First-principles data

Within DFT-PBEsol, Cu1 O2 Zn1 in P-4m2 is found to have a density of states within about 0.4 eV of the Fermi level of 0.476 states/eV per atom, a spin polarisation near the Fermi level of -83.69 % and a largest spin moment on one atom of 0.585 μB.

ordered In0.5Ga0.5Se in P4/mmm was studied in DFT-PBEsol, where its volume equals 22.4 Å³/atom.

Within PBE0@PBE, Al1 N1 O4 in I-4 is found to have a calculated smallest direct gap of 9.133 eV.

SiGeO4 in C2221 was studied in DFT-PBEsol, where its hole mass (harmonic mean over directions) equals 2.578 m_e and its energy of mixing from SiO2 and GeO2 in the P41212 structure equals 13.57 meV/atom.

C3 Ge2 Si3 Sn2(11-20) surface in R3m (3.6-Å-thick slab) was studied in PET-OMAD-S (machine-learned potential), where its surface energy equals 0.88 J/m2.

Hg1 I6 Pd1 Rb2 in I4/mmm was studied in PET-OMat-S (machine-learned potential), where its volume equals 43.7 Å³/atom.

The (100) surface of Na2HgO2 in I4/mmm (5.2 Å film) was studied in DFT-PBE, where its mean distance to the nearest neighbour equals 2.068 Å, its distance between the film's outermost nuclei equals 3.742 Å and its shortest distance between two atoms equals 1.985 Å.

Within DFT-PBEsol, Hf1 O6 Si1 Sn1 in P2 is found to have a formation energy of -2.44 eV/atom.

Within r2SCAN+D3(BJ), a Vac_{Se}⁰ center (next to 3 Ti) in S2 Se2 Sn1 Ti1 in P3m1 (24-atom host supercell) is found to have a net spin moment of the cell of 1.997 μB and a largest spin moment on one atom of 0.590 μB.

The (100) surface of ScCo2Si2 in I4/mmm (3.7 Å film) was studied in DFT-PBEsol, where its surface energy equals 2.39 J/m2.

Within DFT-r2SCAN, ordered WGe0.5Si1.5(110) surface in P4mm (9.2-Å-thick slab) (remark: doubtful) is found to have a density of states within about 0.2 eV of the Fermi level of 0.453 states/eV per atom.

Within DFT-PBEsol, a (101) slab of tetrataenite (NiFe) (12.3-Å-thick slab) is found to have a density of states within about 0.2 eV of the Fermi level of 0.829 states/eV per atom, a spin polarisation near the Fermi level of -56.51 % and a largest spin moment on one atom of 2.817 μB.

Cu substituting for Ni in PdNiGeSi in P21 (1 in 8) was studied in DFT-r2SCAN, where its substitution energy equals 0.94 eV.

Within r2SCAN+SOC, Cu2 Sb2 Sr1(110) surface in P4/nmm (9.0-Å-thick slab) is found to have a density of states within about 0.2 eV of the Fermi level of 0.414 states/eV per atom.

ordered Ga0.5Al0.5Sb in P-4m2 was studied in DFT-PBE, where its lattice constant a equals 4.404 Å and its lattice constant c equals 6.215 Å.

Within DFT-PBEsol, the (110) surface of CuInTe2 in I-42d (4.5 Å film) is found to have an electron affinity of 3.97 eV.

C1 Ge1 Sn2 in R3m was studied in PET-OMat-S (machine-learned potential), where its bulk modulus equals 62 GPa.

CSi5 in C2/m was studied in DFT-PBE, where its density of states within about 0.4 eV of the Fermi level equals 0.076 states/eV per atom.

CsCl-type RuAl(110) surface (12.6-Å-thick slab) was studied in DFT-PBEsol, where its density of states within about 0.2 eV of the Fermi level equals 0.929 states/eV per atom.

Within PET-OMat-S (machine-learned potential), Ni3 Sb2 Sn2 in C2/m is found to have a bulk modulus of 98 GPa.

Au4 Cr1(110) surface in I4/m (4.6-Å-thick slab) was studied in RPBE (remark: doubtful: it includes the strain energy of another functional's geometry), where its surface energy equals 1.05 J/m2.

Within DFT-r2SCAN, ordered Cs0.5Rb0.5O in Imm2 is found to have a hole mass (harmonic mean over directions) of 1.969 m_e and an energy of mixing from CsO and RbO in the Immm structure of 7.544 meV/atom.

Li2 O2 Pd1(010) surface in Immm (5.7-Å-thick slab) was studied in DFT-PBEsol (remark: doubtful: it includes the strain energy of another functional's geometry), where its surface energy equals 0.70 J/m2.

Within DFT (LDA), a Cd_{In} center (next to 3 N) in As1 Ga1 In3 N3 in Pm (Cd doping level: 16.7%) is found to have a density of states within about 0.4 eV of the Fermi level of 0.101 states/eV per atom.